Computed values

HISS run on vacancy on the Si site near the SiO₂-on-4H-SiC(11̄00) interface, 5.6 Å into the 4H-SiC from interface 2, at a site bonded to 4 C (remark: one site in one model; one charge is only metastable; the same calculation in HSE06 missed its lab check) finished: position of the -3/-4 charge transition level relative to the valence-band maximum of 4H-SiC = 3.84 eV